Calculated properties

Q: What does r2SCAN+rVV10 give for In3SbTe3 [Cm]?
A: The volume per atom is 36.0 Å³/atom.

Q: What does r2SCAN+rVV10 give for ordered Sn0.5Ge0.5S [P21/c]?
A: The volume per atom is 22.9 Å³/atom.

Task: estimate the r2SCAN meta-GGA result for CdSn2TeO8 [C2/c].
Answer: volume per atom 12.1 Å³/atom

Q: What does r2SCAN+U give for ScMo(BO3)2 [R-3]?
A: The volume per atom is 10.1 Å³/atom.